Formula, Method, Initial-state S-F bond length for the ligand that is lost [angstrom], Total Wiberg-Mayer bond index to the leaving ligand, Relaxed force constant of the bond that breaks [N/m], Bader charge of the leaving ligand in the reactant [e], Electronic dissociation energy to unrelaxed fragments [kJ mol⁻¹]
gas-phase reaction SF6 → SF5 + F, PBE0-D3(BJ), 1.566, 0.63, 482, -0.69, 429